First-principles data

| Compound | Case | Theory | Highest filled level relative to the vacuum (on the atom's side) [eV] | Lowest empty level relative to the vacuum (on the atom's side) [eV] |
|---|---|---|---|---|
| one Cs atom on a free-standing 1H-WSe2 monolayer with an Se tetravacancy, two adjacent sites vacant in both the top and bottom faces | as-landed position, N_sheet = 77 with PBC | HSE06+rVV10 on r2SCAN+rVV10 geometries | -4.49 | -3.60 |
| one V atom on free-standing monolayer 1H-WSe2 with two neighbouring Se vacancies in the upper face | where it lands from above, in a periodic sheet of 79 atoms | r2SCAN+rVV10 | -4.91 | -4.02 |